Simulation summary

DFT (LDA) predicts that O21Pb4Se6V2 in Fdd2 has an enthalpy of formation of -1.50 eV/atom. DFT (PBEsol) predicts that CdO (cadmium oxide) in Fm-3m has an enthalpy of formation of -1.08 eV/atom. Experimentally, it has a formation enthalpy of -258.2 kJ/mol (fcc, 298 K).